Simulation summary

DFT (PBEsol) predicts that Sn at the In position (SnIn) in Np$_2$Ni$_2$In (#127) (sublattice concentration 1/6) (remark: not the ground state) has a substitutional energy of -0.57 eV.

PET-OMat-S (machine-learned potential) predicts that Mn at the Mg position (MnMg) in MgSc$_3$S (#221) (sublattice concentration 1/8) has a substitutional energy of 1.34 eV.

DFT (PBEsol) gives Al substituting for Ga in Ti2GaN (P63/mmc) (1 in 8) a substitutional energy of 0.24 eV.

mBEEF predicts that Ru substituting for Fe in LiLa2FeO6 (R-3) (1 in 4) (remark: not the ground state; doubtful: it includes the strain energy of another functional's geometry) has a substitutional energy of 0.54 eV.

HSE06 hybrid DFT gives P at the Si position (PSi) in Zr$_2$TaSiC$_4$ (#156) (sublattice concentration 1/4) (remark: doubtful: it includes the strain energy of another functional's geometry) a substitutional energy of 1.46 eV.

DFT (PBEsol) predicts that Ga at the Sn position (GaSn) in kesterite Cu$_2$ZnSnSe$_4$ (sublattice concentration 1/4) has a substitutional energy of -0.52 eV.

SevenNet-0 (machine-learned potential) predicts that Pt at the W position (PtW) in hexagonal WSi$_2$ (#180) (sublattice concentration 1/9) has a substitutional energy of 0.50 eV.

PET-OMAD-S+D3(BJ) (machine-learned potential) gives Na at the Cu position (NaCu) in cuprite (Cu$_2$O) (sublattice concentration 1/16) a substitutional energy of -1.53 eV.

PET-OMat-S (machine-learned potential) gives Sn substituting for Ga (site 2 of 2) in Ti4AuGa3 (P4/mmm) (1 in 12) a substitutional energy of 0.60 eV.

LAK predicts that P substituting for N (next to 2 Ga and 2 In) in In3Ga2AlN6 (P2) (1 in 12) (remark: doubtful: it includes the strain energy of another functional's geometry) has a substitutional energy of 1.50 eV.

optB88-vdW predicts that Co at the Mn position (CoMn) (6-fold site) in Mn$_5$NiS$_8$ (#119) (sublattice concentration 1/10) (remark: doubtful: it includes the strain energy of another functional's geometry) has a substitutional energy of 0.54 eV.

HSE06 hybrid DFT predicts that Co at the Cd position (CoCd) in stannite Cu$_2$CdSiTe$_4$ (#121) (sublattice concentration 1/4) has a substitutional energy of 0.33 eV.

HSE06 hybrid DFT predicts that Mn at the Al position (MnAl) in AlB$_2$ (#191) (sublattice concentration 1/24) (remark: doubtful) has a substitutional energy of -0.54 eV.

HSE06 hybrid DFT predicts that Cd at the Zn position (CdZn) (next to 4 Se) in ordered ZnS$_{0.25}$Se$_{0.75}$ (#115) (sublattice concentration 1/16) (remark: doubtful: it includes the strain energy of another functional's geometry) has a substitutional energy of 0.37 eV.

DFT (PBEsol) gives vanadium at the Ti position (next to 5 C and 1 N) in TiHfCN (#99) (sublattice concentration 1/12) a substitutional energy of 1.31 eV.

PET-OMat-S (machine-learned potential) gives As substituting for Si (8-fold site) in UFe5Si3 (P4/mmm) (1 in 12) a substitutional energy of 0.87 eV.